First-principles data

Within PBEsol, polar orthorhombic Hf<sub>0.5</sub>Zr<sub>0.5</sub>O<sub>2</sub> (space group Pca2₁) ((011)-oriented film at -3% epitaxial strain, biaxial, one Hf<sub>16</sub>Zr<sub>16</sub>O<sub>64</sub> special quasirandom structure, uniform switching through the Pbcm phase, oxygen ions passing through the cation planes) (remark: not checked against measurements; the band's highest image may be no saddle) is found to have a polarization switching barrier of 130.5 meV per formula unit.

NF3 adsorbed on Si(111), with one Cl on each top Si atom (coverage 0.87 per nm², intact) was studied in HSE06-D3//r²SCAN+rVV10 (remark: not checked against measurements), where its adsorbate binding energy E<sub>b</sub> (more negative = stronger binding) equals -0.09 eV.

Within HSE06 on r²SCAN geometries, V-doped ZnO (P63mc, 2.78% of Zn sites substituted, 1.2×10²¹ cm⁻³) (neutral dopants on a regular lattice, r2SCAN cell of the dopant-free crystal, SOC off) (remark: not checked against measurements) is found to have a computed average majority-spin in-gap impurity band energy relative to the VBM of 0.88 eV, a computed bottom of the majority-spin impurity band in the band gap, measured from the valence band maximum of 0.85 eV, a computed in-gap impurity band (IB) upper edge for majority spin (VBM = 0) of 0.90 eV, a fractional occupation of the majority-spin impurity band in the band gap of 100 %, a weight of the majority-spin in-gap impurity states on the V site of 74 % and a weight on the first coordination shell of V of the majority-spin impurity band (IB) within the bandgap of 16 %.

Within optB88-vdW//rev-vdW-DF2, the loss of one H atom from adsorbed HCOOH to the Ir(211) surface, leaving COOH* and H*, at a CH<sub>2</sub>CHCH<sub>2</sub> precoverage of 1.8 per nm² (periodic surface cell of 1.09 square nanometres) (remark: not checked against measurements) is found to have a Δ<sub>r</sub>E for separately adsorbed species of -0.89 eV.

A substitutional Cl impurity at the O site neighboring a substitutional Y impurity at the Al site in alpha-aluminum oxide (charge +2, spin 1/2, about C1 symmetry, nucleus: Y with 9 O at 2.07 to 3.01 Å and 1 Cl at 2.55 Å, part of the defect, 4.1 Å from the atom with the most spin) was studied in HSE06, where its spin-up minus spin-down electron count in the atom's Voronoi cell equals 0.009 electrons, its s-orbital spin population in the atom's PAW sphere equals 0.001 electrons, its p-orbital spin population in the atom's PAW sphere equals 0.013 electrons, its d-orbital spin population in the atom's PAW sphere equals 0.011 electrons and its atomic f spin population ρ<sub>f</sub> (PAW sphere) equals 0.003 electrons.

Within r²SCAN+rVV10//rev-vdW-DF2, dissociation of adsorbed Si(CH3)(CHCH2) into adsorbed SiCH3 and CH2CH on Al/Cu-terminated η2-CuAl(001) (axis setting b < c < a) (remark: the same calculation in rev-vdW-DF2 missed its lab check) is found to have an E<sub>a</sub> from the adsorbed reactant of 1.14 eV.

Within r²SCAN+rVV10 with PBEsol's Born charges and ε∞, a cell of 16 CaO formula units in the NaCl structure with 1 Sr substituting for Ca (stress-free, space group Im-3m, pseudocubic axes a ≤ b ≤ c, single domain at 0 K and fixed strain) (remark: not checked against measurements) is found to have a secant permittivity along c between ±1 MV/cm of 14.7, an induced polarization ΔP<sub>c</sub> (E ∥ c, 1 MV/cm) of 1.22 μC/cm2 and a c-axis energy storage density (ESD) at 1 MV/cm of 0.61 J/cm³.

Within TASK on r²SCAN geometries, InGaZnO<sub>4</sub> in the R3m structure with 11.1% Mn occupancy of the Ga positions (dopant density 1.4×10²¹ cm⁻³) (Ga and Zn on separate crystal planes, periodically arranged neutral dopants, cell fixed to the undoped r2SCAN one, spin-orbit interaction omitted) (remark: not checked against measurements) is found to have a computed average majority-spin in-gap impurity band energy relative to the VBM of 2.04 eV, a computed bottom of the majority-spin impurity band in the band gap, measured from the valence band maximum of 1.99 eV, a computed in-gap impurity band (IB) upper edge for majority spin (VBM = 0) of 2.07 eV, a fractional occupation of the majority-spin impurity band in the band gap of 0.0 %, a weight of the majority-spin in-gap impurity states on the Mn site of 58 % and a weight on the first coordination shell of Mn of the majority-spin impurity band (IB) within the bandgap of 33 %.

Within r²SCAN + harmonic transition-state theory, an O vacancy near the interface of amorphous HfO2 on amorphous SiO2 (model 2) (1.2 Å into the amorphous SiO2 from interface 1, total charge 0, reaction: Si-Si + HF → Si-F + H-Si) (remark: one path at one site in one model; an end point may not be fully relaxed; may include a change elsewhere in the stack; the products have a lower arrangement; only H's modes are counted; no tunnelling; not checked against measurements) is found to have a hydrogen/deuterium rate ratio of the back reaction at 125 °C of 2.6 and a hydrogen/deuterium rate ratio of the back reaction at 400 °C of 1.9.

Within HSE06, O interstitial near the interface of noncrystalline SiO<sub>2</sub> on noncrystalline InGaZnO<sub>4</sub> (model 2) (on the a-SiO<sub>2</sub> side, 0.4 Å from interface 2, bonds: 2 O at charge +2, 1 Si and 2 Zn at charge -2) (remark: one site in one model; this method missed its lab check) is found to have a Fermi-contact term A<sub>iso</sub> for O-17, atom of highest spin density, q = +1 of -52.1 MHz.

Within RPBE, an isolated Mo adatom on Al(111) with 25% W in the top layer (remark: the same calculation in r2SCAN+rVV10 missed its lab check on metal adatoms; the adatom is partly embedded, or the surface buckles under it; the added element's arrangement is assumed) is found to have an adatom adsorption energy, E<sub>ads</sub> = E(slab+atom) − E(slab) − E(atom) of -4.051 eV.

An O atom (neighbours Ga at 1.79 Å (which has 3 O), Zn at 1.91 Å (4 O), In at 2.15 Å (5 O); 2.91 Å from the defect) at an O vacancy with one H 3.8 Å away (charge 0; as H on metal; the missing O was bonded to 2 In and 1 Zn; the metals nearest to the vacant site are Zn at 1.6 Å, Ga at 1.8 Å, Zn at 2.2 Å, Zn at 3.1 Å and In at 3.1 Å) in amorphous InGaZnO_x (In/Ga/Zn molar ratio 2/1/2) was studied in LAK on r²SCAN geometries (remark: a learned potential made the glass; this form is never the stable one in HSE06), where its s-orbital spin population in the atom's PAW sphere equals 0.005 electrons and its p-orbital spin population in the atom's PAW sphere equals 0.068 electrons.